First-principles data

fluorinated (001) surface of monoclinic HfO<sub>2</sub> with a bridging F coverage of 7.6 nm⁻², surface O atom (bonded to 2 Hf, and to Cl of the adsorbate; 0.2 Å below the adsorbate-free surface's top heavy atom) beside reacted ClF3 (split into ClF2 (on O) and F (on Hf)), at a coverage of 0.95/nm² by r2SCAN+rVV10 (remark: one of several forms of this termination; the surface is metastable, as it has a lower form; other products may be lower) -> minimum bond distance r<sub>min</sub>(O–Hf) 2.07 angstrom, length of the longest oxygen–hafnium bond 2.08 angstrom, length of the O-Cl bond to the adsorbed species 1.85 angstrom